DFT results

formula & space group & method & result \\
\hline
β-trisodium hexafluoroaluminate & Immm & r²SCAN & energy offset between the first and second valence bands 0.00 eV \\
MgCuP & P4/nmm & r²SCAN & volume 15.0 Å³ per atom \\
Mn₂Se₃ & R3̄m & r2SCAN+rVV10 & NN Mn–Se separation 2.49 Å \\
NpH₂Cl₈ & C2/m & r2SCAN+rVV10 & E_above_hull 22 meV/atom; atomisation energy per atom 3.08 eV per atom; density 3.14 g/cc; formation energy E_f calculated with spin–orbit coupling (SOC) -1.269 eV per atom \\